Formula, Symmetry, Theory, ΔHf [eV/atom]
orthorhombic Zr3Ni3Al2Ga, Amm2, DFT-PBEsol, -0.68
cubic RuPd3, Pm-3m, DFT (r2SCAN), 0.23
Rb4BeAsP, Cm, DFT-PBEsol, -0.35
monoclinic CaBiO2Br, C2/m, MACE-MPA-0 (machine-learned potential), -1.96
orthorhombic ZrTiMo2Si2, Pmn21, hybrid DFT (HSE06), -0.74
Rh2CoPb, I4/mmm, DFT (LDA), 0.15
trigonal RbCuScF6, P312, DFT-PBEsol, -2.86
tetragonal NiVGe, I4/mmm, SevenNet-l3i5 (machine-learned potential), -0.25